aqueous-phase reaction CH3C(O)OOH + Si(OH)3(SiH(SiH3)2) -> CH3COOH + Si(OH)3(OSiH(SiH3)2), 1 M in pure H2O, no dissociation, no explicit solvent waters
functional: ωB97M-V/SMD//B3LYP-D4
remark: checked against only a few measurements
change in Gibbs energy on reaction at 25 °C: -523.0 kJ mol⁻¹
change in electronic energy on reaction: -533.0 kJ mol⁻¹

the aqueous reaction HF + SiF3(SiH2F) → SiH3F + SiF4, undissociated molecules at 1 mol/L in pure water, no explicit solvent
functional: r2SCAN-D4/SMD//B3LYP-D4
remark: checked against only a few measurements; the continuum hydrates HF too weakly
change in Gibbs energy on reaction at 25 °C: -148.9 kJ mol⁻¹